{"compound": "ordered InSe0.75S0.25", "space_group": "#156", "system": "neutral interstitial hydrogen atom, 32-atom cell", "method": "HSEsol", "remark": "doubtful", "total magnetic moment per cell [μ_B]": 0.000, "maximum local spin moment [μ_B]": 0.000}
{"compound": "Ba2LaRuO6", "space_group": "#2", "system": "silicon substitutional on ruthenium, 1 in 4", "method": "BLYP", "remark": "not the ground state", "total magnetic moment per cell [μ_B]": 8, "maximum local spin moment [μ_B]": 1.706}
{"compound": "CuF3", "space_group": "P6322", "system": "neutral F vacancy, 24-atom cell", "method": "r2SCAN+D3(BJ)-ATM", "remark": "doubtful: the cells may be in different spin or electronic states, so their differences needn't come from the stated change", "total magnetic moment per cell [μ_B]": 3}
{"compound": "Sc3InS6", "space_group": "R3", "system": "As substituting for S (site 2 of 2), 1 in 24", "method": "DFT-r2SCAN", "total magnetic moment per cell [μ_B]": 1, "maximum local spin moment [μ_B]": 0.448}
{"compound": "NiTa2O6", "space_group": "#136", "system": "cadmium substitutional on tantalum, 1 in 8", "method": "r2SCAN+rVV10", "total magnetic moment per cell [μ_B]": 5, "maximum local spin moment [μ_B]": 1.521}
{"compound": "NaAlSe2", "space_group": "#12", "system": "neutral vacancy on the aluminum sublattice, 32-atom cell", "method": "DFT (LDA)", "total magnetic moment per cell [μ_B]": 1, "maximum local spin moment [μ_B]": 0.199}
{"compound": "Zn2SiO4", "space_group": "I-42d", "system": "H substituting for O, 1 in 16", "method": "DFT-r2SCAN", "total magnetic moment per cell [μ_B]": 1, "maximum local spin moment [μ_B]": 0.076}
{"compound": "Cd8PS5Te2", "space_group": "#1", "system": "close pair", "method": "TM", "remark": "doubtful: the moment doesn't fit the electron count, so bands are partly filled on this k-mesh", "total magnetic moment per cell [μ_B]": 0.712, "maximum local spin moment [μ_B]": 0.132}
{"compound": "GeCu2O4", "space_group": "#15", "system": "lead substitutional on germanium, 1 in 4", "method": "DFT-r2SCAN", "total magnetic moment per cell [μ_B]": 0.000, "maximum local spin moment [μ_B]": 0.679}
{"compound": "β-Al2TiO5", "system": "antimony substitutional on titanium, 1 in 6", "method": "DFT-PBEsol", "total magnetic moment per cell [μ_B]": 1, "maximum local spin moment [μ_B]": 0.153}
{"compound": "Th2S3-type Ti2O3", "system": "lead substitutional on titanium (site 2 of 2), 1 in 16", "method": "TM", "total magnetic moment per cell [μ_B]": 0.084, "maximum local spin moment [μ_B]": 0.028}
{"compound": "MnGa", "space_group": "#166", "system": "silicon substitutional on gallium (site 1 of 3), 1 in 13", "method": "r2SCAN+rVV10", "remark": "doubtful", "total magnetic moment per cell [μ_B]": 34.82}
{"compound": "Pb8S3Se3Te2", "space_group": "Pm", "system": "neutral Se vacancy (site 1 of 3), 32-atom cell", "method": "DFT (LDA)", "total magnetic moment per cell [μ_B]": 0.000, "maximum local spin moment [μ_B]": 0.000}
{"compound": "VRh3", "space_group": "Pm-3m", "system": "Cr substituting for V, 1 in 8", "method": "DFT-PBEsol", "remark": "doubtful", "total magnetic moment per cell [μ_B]": 0.956}
{"compound": "RbCdCrCl6", "space_group": "#149", "system": "titanium substitutional on chromium, 1 in 6", "method": "DFT-r2SCAN", "total magnetic moment per cell [μ_B]": 16, "maximum local spin moment [μ_B]": 2.829}
{"compound": "Ga3Al4P7", "space_group": "#146", "system": "neutral vacancy on the phosphorus sublattice (next to 2 Al and 2 Ga), 28-atom cell", "method": "DFT-PBEsol", "total magnetic moment per cell [μ_B]": 0.937, "maximum local spin moment [μ_B]": 0.099}
{"compound": "CuGaSiO4", "space_group": "#24", "system": "neutral interstitial fluorine atom, 28-atom cell", "method": "DFT (LDA)", "total magnetic moment per cell [μ_B]": 1, "maximum local spin moment [μ_B]": 0.305}
{"compound": "SnGe2STe2", "space_group": "#156", "system": "neutral vacancy on the sulfur sublattice, 24-atom cell", "method": "DFT-PBEsol", "remark": "doubtful: the moment doesn't fit the electron count, so bands are partly filled on this k-mesh", "total magnetic moment per cell [μ_B]": 0.548, "maximum local spin moment [μ_B]": 0.037}
{"compound": "BaMgAg2V2O8", "space_group": "#147", "system": "zirconium substitutional on vanadium, 16.7% Zr", "method": "DFT-PBEsol", "remark": "doubtful", "total magnetic moment per cell [μ_B]": 0.186, "maximum local spin moment [μ_B]": 0.148}
{"compound": "Fr4IrO4", "space_group": "C2/m", "system": "neutral O vacancy, 36-atom cell", "method": "DFT-PBEsol", "remark": "not the ground state", "total magnetic moment per cell [μ_B]": 10, "maximum local spin moment [μ_B]": 1.206}
{"compound": "zinc-blende Si0.5Ge0.5", "space_group": "#216", "system": "zinc substitutional on silicon, 1 in 27", "method": "r2SCAN+rVV10", "remark": "doubtful: the moment doesn't fit the electron count, so bands are partly filled on this k-mesh", "total magnetic moment per cell [μ_B]": 0.750, "maximum local spin moment [μ_B]": 0.055}
{"compound": "HP2-SiS2", "system": "tungsten substitutional on silicon (site 1 of 3), 1 in 12", "method": "DFT-PBEsol", "total magnetic moment per cell [μ_B]": 2, "maximum local spin moment [μ_B]": 0.983}
{"compound": "PbRu2ZrO6", "space_group": "#146", "system": "neutral vacancy on the zirconium sublattice, 40-atom cell", "method": "HSE12s", "total magnetic moment per cell [μ_B]": 12, "maximum local spin moment [μ_B]": 1.425}
{"compound": "WVS3Se", "space_group": "#156", "system": "antimony substitutional on sulfur (site 1 of 6), 1 in 18", "method": "HISS", "total magnetic moment per cell [μ_B]": 7.244, "maximum local spin moment [μ_B]": 1.208}
{"compound": "BaB2SnO6", "space_group": "R-3", "system": "Nb substituting for Sn, 1 in 4", "method": "TASK", "total magnetic moment per cell [μ_B]": 0.995, "maximum local spin moment [μ_B]": 0.843}
{"compound": "ordered Mg0.5Zn0.5O", "space_group": "#65", "system": "nitrogen substitutional on oxygen (site 3 of 4), 1 in 12", "method": "AM05", "remark": "doubtful: the moment doesn't fit the electron count, so bands are partly filled on this k-mesh", "total magnetic moment per cell [μ_B]": 0.786, "maximum local spin moment [μ_B]": 0.317}
{"compound": "MgCdZnSe3", "space_group": "P3m1", "system": "As substituting for Se (next to 1 Cd and 3 Mg), 1 in 12", "method": "PBEsol+SOC", "remark": "doubtful: the moment doesn't fit the electron count, so bands are partly filled on this k-mesh", "total magnetic moment per cell [μ_B]": 0.754, "maximum local spin moment [μ_B]": 0.208, "maximum magnitude of the site-projected orbital moment [μ_B]": 0.011}
{"compound": "SiSe2", "space_group": "P21/c", "system": "Bi substituting for Se (site 2 of 4), 1 in 16", "method": "r2SCAN+D3(BJ)", "total magnetic moment per cell [μ_B]": 1, "maximum local spin moment [μ_B]": 0.323}
{"compound": "haydeeite (MgH6Cu3O6Cl2)", "system": "neutral chlorine self-interstitial, 36-atom cell", "method": "DFT (LDA)", "total magnetic moment per cell [μ_B]": 5.044, "maximum local spin moment [μ_B]": 0.507}
{"compound": "Ba2Se3S", "space_group": "P1", "system": "P substituting for Se (site 2 of 3), 1 in 18", "method": "DFT-PBEsol", "total magnetic moment per cell [μ_B]": 1, "maximum local spin moment [μ_B]": 0.256}
{"compound": "BaCu2O4", "space_group": "#88", "system": "chlorine substitutional on oxygen, 1 in 16", "method": "DFT-r2SCAN", "total magnetic moment per cell [μ_B]": 1, "maximum local spin moment [μ_B]": 0.410}
{"compound": "spinel Ni2GeO4", "system": "manganese substitutional on germanium, 1 in 8", "method": "r2SCAN+rVV10", "total magnetic moment per cell [μ_B]": 35}